According to rev-vdW-DF2, Mg substituting for one Pd atom in the first layer of the Pd(111) surface (remark: this method missed its lab check on pure metals) has an energy to replace one palladium atom with magnesium using the elemental solids as reservoirs of -2.22 eV and a segregation energy relative to the equivalent site 4.5 Å below the surface (negative if this site is favored) of -0.04 eV. According to BEEF-vdW on rescaled rev-vdW-DF2 geometries, one Ti-for-Si substitution 4.5 Å deep in CoSi₂(111) with Si termination (remark: the same calculation in rev-vdW-DF2 missed its lab check on pure metals; the thin clean slab is slightly more stable with its upper planes slid) has an energy to replace one silicon atom with titanium using the elemental solids as reservoirs of -0.13 eV and a segregation energy relative to the equivalent site 6.1 Å below the surface (negative if this site is favored) of 0.03 eV. According to rev-vdW-DF2, the Al_Si defect 2.1 Å beneath the Sc-terminated (010) surface of ScSi (axes c < a < b) (remark: this method missed its lab check on pure metals; run without spin, though it may be magnetic) has an energy to replace one silicon atom with aluminum using the elemental solids as reservoirs of 0.80 eV. At the BEEF-vdW on rescaled rev-vdW-DF2 geometries level, Cl-doped Ir(100) (one substitutional dopant, site 3.8 Å below the surface) (remark: the same calculation in rev-vdW-DF2 missed its lab check on pure metals; the real surface reconstructs, unlike this one) shows an incorporation energy of Cl in place of Ir (Cl supplied by gaseous HCl minus ½ H₂, displaced atom going to crystalline Ir) of 5.08 eV.